First-principles data

V2BiYO8 (space group I-4m2) / r²SCAN / n-type DOS effective mass: 1.6 m_0 / effective density of states in the conduction band at 300 K: 5.3e+19 per cm³ / energy distance from the lowest conduction band to the next: 0.52 eV / hole mass: 1.4 m_0 / effective hole mass for density of states calculations: 2.3 m_0 / effective density of states for holes at T = 300 K: 8.8e+19 per cm³
NiS2O8 (space group R3) / r²SCAN+U / n-type DOS effective mass: 3.5 m_0 / effective density of states in the conduction band at 300 K: 1.6e+20 per cm³ / E(next same-spin CB) − E(lowest CB): 0.20 eV / separation between Ec↑ and Ec↓: 4.16 eV / hole mass: 9.7 m_0 / effective hole mass for density of states calculations: 11 m_0
YLa3Se6 (space group P2_1/c) / r²SCAN+rVV10 / n-type DOS effective mass: 2.5 m_0 / effective density of states in the conduction band at 300 K: 1e+20 per cm³ / energy distance from the lowest conduction band to the next: 0.00 eV / hole mass: 0.67 m_0 / effective hole mass for density of states calculations: 0.88 m_0 / effective density of states for holes at T = 300 K: 2.1e+19 per cm³
orthorhombic ZnGeN2 (space group Pna21) / r²SCAN / n-type DOS effective mass: 0.20 m_0 / effective density of states in the conduction band at 300 K: 2.3e+18 per cm³ / energy distance from the lowest conduction band to the next: 2.43 eV / hole mass: 1.3 m_0 / effective hole mass for density of states calculations: 1.7 m_0 / effective density of states for holes at T = 300 K: 5.6e+19 per cm³
La6N3S4Cl (space group Pnma) / r²SCAN / n-type DOS effective mass: 1.2 m_0 / effective density of states in the conduction band at 300 K: 3.4e+19 per cm³ / energy distance from the lowest conduction band to the next: 0.00 eV / hole mass: 4.5 m_0 / effective hole mass for density of states calculations: 5.6 m_0 / effective density of states for holes at T = 300 K: 3.3e+20 per cm³
ZnMoO4·H2O (space group C2/c) / r²SCAN / n-type DOS effective mass: 1.5 m_0 / effective density of states in the conduction band at 300 K: 4.8e+19 per cm³ / energy distance from the lowest conduction band to the next: 0.39 eV / hole mass: 3.2 m_0 / effective hole mass for density of states calculations: 5.6 m_0 / effective density of states for holes at T = 300 K: 3.3e+20 per cm³
Sr2Ti13O22 (space group C2) / r²SCAN+U / n-type DOS effective mass: 6.5 m_0 / effective density of states in the conduction band at 300 K: 4.1e+20 per cm³ / E(next same-spin CB) − E(lowest CB): 0.00 eV / hole mass: 11 m_0 / effective hole mass for density of states calculations: 6.8 m_0 / effective density of states for holes at T = 300 K: 4.4e+20 per cm³
IrCaF5 (space group C2/c) / r²SCAN / n-type DOS effective mass: 5.2 m_0 / effective density of states in the conduction band at 300 K: 3e+20 per cm³ / energy distance from the lowest conduction band to the next: 1.15 eV / hole mass: 4.5 m_0 / effective hole mass for density of states calculations: 7.7 m_0 / effective density of states for holes at T = 300 K: 5.4e+20 per cm³
ScLiRb2Cl6 (space group Fm-3m) / r²SCAN+rVV10 / n-type DOS effective mass: 10 m_0 / effective density of states in the conduction band at 300 K: 8.2e+20 per cm³ / energy distance from the lowest conduction band to the next: 0.00 eV / hole mass: 1.8 m_0 / effective hole mass for density of states calculations: 7.3 m_0 / effective density of states for holes at T = 300 K: 4.9e+20 per cm³
CuLiF4 (space group P2_1/c) / r²SCAN / n-type DOS effective mass: 15 m_0 / effective density of states in the conduction band at 300 K: 1.4e+21 per cm³ / energy distance from the lowest conduction band to the next: 0.00 eV / hole mass: 5.0 m_0 / effective hole mass for density of states calculations: 5.7 m_0 / effective density of states for holes at T = 300 K: 3.4e+20 per cm³
ErDy2Rb3O6 (space group C2/m) / r²SCAN / n-type DOS effective mass: 1.3 m_0 / effective density of states in the conduction band at 300 K: 3.7e+19 per cm³ / energy distance from the lowest conduction band to the next: 0.91 eV / hole mass: 2.2 m_0 / effective hole mass for density of states calculations: 6.7 m_0 / effective density of states for holes at T = 300 K: 4.4e+20 per cm³
WSc2O6 (space group P4_2/mnm) / r²SCAN / n-type DOS effective mass: 5.7 m_0 / effective density of states in the conduction band at 300 K: 3.4e+20 per cm³ / energy distance from the lowest conduction band to the next: 0.06 eV / hole mass: 2.1 m_0 / effective hole mass for density of states calculations: 2.2 m_0 / effective density of states for holes at T = 300 K: 7.9e+19 per cm³